Calculations on hexagonal gadolinium indate (112̄0) with a cubic SiGe(110) overlayer with r²SCAN+rVV10 with HSE06 band edges (remark: 4f levels left out) yield a VBM of SiGe relative to GdInO₃ of 2.67 eV and a CBM of SiGe relative to GdInO₃ of 0.14 eV.